Calculated properties

[DFT (r2SCAN)] Sr4As2ClBr (P2/m), +2% biaxial strain in the (100) plane: V/N = 33.0 Å³/atom